## CuCo3 (#123)
PBE results
E_f: 0.09 eV/atom

## InAlP2 (P-4m2), +2.4% uniaxial strain along [001], other dimensions held
PBEsol results
E(ε) − E(0): 4.291 meV per atom
σ_uniaxial (tensile > 0): 2.534 GPa